DFT results

We ran harmonic transition-state theory on r²SCAN+rVV10//rev-vdW-DF2 on Ni(PF3)4* dissociation to Ni(PF3)3* + PF3* on NiSi2(111)-Si (remark: the same calculation in rev-vdW-DF2 missed its lab check on barriers; only an estimate, as no saddle converged) and found that its log10 of the fraction of gas-phase collisions with the surface that lead to reaction at 300 °C is -12.4. When an N atom (bonded to 1 H at 1.05 Å, 1 N at 1.52 Å and 2 Si at 1.92 to 1.96 Å; 1.5 Å from the defect's centre; 2.2 Å into the amorphous Si3N4 from the interface at the metal face (0001) of Al0.25Ga0.75N) at an N dangling bond (backed by two Si and one Ga) (charge +1; 1.4 Å into the amorphous Si3N4 from the interface at the metal face (0001) of Al0.25Ga0.75N) in a stack of slab of Al0.25Ga0.75N with Si3N4-covered polar faces is calculated with PBEsol ΔSCF on HSE06 geometries (remark: atoms' shifts narrowly missed their lab check; one small model of the interface; includes this model's interface dipole), the ΔBE(N 1s) vs. the interior average of defect-free Al0.25Ga0.75N is 3.42 eV, the N 1s binding energy shift due to initial-state effects, relative to the line averaged over the Al0.25Ga0.75N interior before the defect is introduced is 3.04 eV and the N 1s CLS, final-state term (zero at the mean line inside defect-free Al0.25Ga0.75N) is 0.38 eV. When a freestanding nanowire (growth direction [100], diameter 0.63 nm) of Pt2Si (I4/mmm) (8 atoms/cell, cell formula Pt5Si3) is calculated with r2SCAN meta-GGA (remark: this method missed its lab check on elements' work functions; partly reconstructed from the ideal cut; counted from a Fermi level inside its gap), the Φ is 5.15 eV. When an F atom (bonded to 2 Hf of the surface) of reacted F2 (split into F (on N) and F (on Hf)) on amine-functionalized monoclinic HfO2(001) bearing 3.8 bridging NH2 and 3.8 bridging OH groups per square nanometer (surface coverage 0.95 nm⁻²) is calculated with PBEsol ΔSCF on r²SCAN+rVV10 geometries (remark: its lab check passed, but had no case like this; the surface is metastable, as it has a lower form; other products may be lower), the F 1s BE (vs. E_vac of the adsorbate-free surface, one-point calibration to experiment) is 689.33 eV. We ran r²SCAN ΔSCF on Be on Ga's site next to interstitial H in wurtzite GaN (P63mc) (charge 0, atom: Be with 3 N at 1.70 Å, part of the defect) (remark: such values missed their lab check, which had only other elements; functionals differ on Be's initial-state shifts) and found that its initial-state component of the Be 1s XPS chemical shift, referenced to beryllium substituting for gallium in the -1 charge state is 0.58 eV and its final-state screening term in ΔEB(Be 1s) relative to Be_Ga(q = -1) is 0.20 eV. When oxygen vacancy in amorphous Ga–Sn–Zn–O (Ga:Sn:Zn = 1:2:4) (averaged over sites) is calculated with HSE06 (relaxed in HSE06) + transition-state theory with r²SCAN prefactors (remark: a learned potential made the glass; not checked against measurements), the log10(rate/s⁻¹) at T = 100 °C, vacancy migration by the lowest-barrier single hop, charge +2 is 4.5, the log10(rate/s⁻¹) at T = 250 °C, vacancy migration by the lowest-barrier single hop, charge +2 is 7.0 and the log10(rate/s⁻¹) at T = 400 °C, vacancy migration by the lowest-barrier single hop, charge +2 is 8.4. When IrCl3* → IrCl2* + Cl* on Ir(111) precovered with 9.7 O/nm² (supercell area of 1.03 nm²) is calculated with harmonic transition-state theory on r²SCAN+rVV10//rev-vdW-DF2 (remark: the same calculation in rev-vdW-DF2 missed its lab check on clean surfaces' barriers; the layer rearranges into a higher form than its reference, and a lower one may exist; the search may have missed a lower arrangement of the layer; may be too fast, as any rise to the separated fragments isn't counted), the log10(k1/s⁻¹), forward step, T = 200 °C is 8.1, the log10(k1/s⁻¹), forward step, T = 300 °C is 9.0, the log10(k1/s⁻¹), forward step, T = 400 °C is 9.7 and the log10 of the unblocked reaction probability per gas-surface encounter at 300 °C (no blocking by the layer) is 0.0. When a •N=Si2 center near the Si3N4 interface with polar GaN surfaces (2.7 Å into the amorphous Si3N4 from interface 1, the Ga face, (0001), of GaN against Si3N4, total charge 0, reaction: N-H + H′2 → N-H′ + HH′) is calculated with r²SCAN+rVV10 (remark: one path at one site in one model; only one step of a longer route, starting from an intermediate; not checked against measurements), the forward energy barrier is 1.26 eV and the reaction energy (negative = exothermic) is 0.00 eV. We ran r2SCAN meta-GGA on (100) cleavage of KTaO3 (Pm-3m) (cubic perovskite phase, stepped separation surface modelled in a 5.64 Å × 5.64 Å cell) (remark: not checked against measurements; may depend on the slab's thickness) and found that its relaxed work of separation W_sep for the lowest-energy structure found with r2SCAN (both surfaces combined) is 2.41 J m-2. When a-Cr3Si (melt-quenched, aligned starting moments) is calculated with r²SCAN on PBEsol geometries (remark: from only one cell; some moments ended antiparallel, which may not be the lowest order; this functional tends to overestimate metals' moments; a learned potential made the glass), the mean site moment size is 0.48 μB and the largest atomic moment (magnitude) is 2.44 μB. When a substitutional platinum impurity at the magnesium site (Pt_Mg) in MgO (Fm-3m) (charge -1, spin 1/2, about D4h symmetry, nucleus: Mg with 6 O at 2.09 to 2.13 Å, 2.95 Å from the atom with the most spin, mean of 4 alike) is calculated with r²SCAN on HSE06 geometries, the ²⁵Mg quadrupolar coupling constant CQ is -1.64 MHz and the spin density integrated over the atom's Voronoi cell is -0.002 electrons. When an O atom (bonded to 2 Ga; to 3 Ga without the defect; 1.48 Å from the defect) at interstitial H (charge -1; as a hydroxyl; nearest metals Ga at 2.4 Å, Zn at 2.5 Å, Zn at 2.5 Å, Ga at 2.6 Å and Ga at 2.7 Å) in Ga-Zn-O in the amorphous phase (Ga:Zn at. ratio 5:1) is calculated with LAK on r²SCAN geometries (remark: such values missed their lab check; a learned potential made the glass; metals trap two of the electrons; includes a lasting rearrangement of the glass), the electric quadrupole coupling constant C_Q of the O-17 nucleus is -4.38 MHz.